rev-vdW-DF2 gives ring-closed C(CH<sub>2</sub>CH<sub>3</sub>)(SiI)CHCHCHCH adsorbed on the silicon-terminated (111) face of CoSi<sub>2</sub> a minimum adsorbate–surface Si–Co distance of 2.23 Å, a nearest-neighbor distance from adsorbate Si to surface Si of 2.38 Å, a minimum adsorbate–surface C–Si distance of 1.99 Å, a length of the longest C-C bond within the adsorbed species of 1.59 Å, a d_C–Si of the adsorbed species of 1.95 Å and a d_Si–I of the adsorbed species of 2.52 Å.